Simulation summary

1. vacuum-separated Hf0.5Zr0.5O2 (-111) slab containing 6 cation layers and constructed from the monoclinic structure (space group P21/c), Hf and Zr in alternate planes, bare: r2SCAN+rVV10 (remark: the same calculation in HSE06 missed its lab check; the k-mesh can miss a band edge) E_vac − E_VBM(bulk) averaged over both surfaces 7.21 eV
2. vacuum-separated ZrO2 (111) slab containing 2 cation layers and constructed from the monoclinic structure (space group P21/c), with 4 × (O replaced by 2 F) on each face per 49 Å² cell: r2SCAN+rVV10 (remark: not checked against measurements; the k-mesh can miss a band edge) ionisation energy I (mean of top and bottom faces) 10.16 eV, average electron affinity (EA) of the top and bottom surfaces 5.27 eV, calculated energy gap (counting any surface states) 4.9 eV
3. isolated slab with 5 metal-atom layers built from bulk ferroelectric Pca21 HfO2 in the (111) orientation, polar axis c, with 4 HF taken up on each face per 45 Å² cell: one-shot HSE06 on r2SCAN+rVV10 orbitals and geometries (remark: not checked against measurements; some molecules are loosely bound and turn easily; sensitive to the arrangement of H; the k-mesh can miss a band edge) ionisation energy of the positively polarised face 6.55 eV, ionization energy (IE) at the face with negative polarization charge 9.17 eV, EA (positive polar face) 1.46 eV, E_ea (negatively polarised face) 4.09 eV, calculated energy gap (counting any surface states) 5.1 eV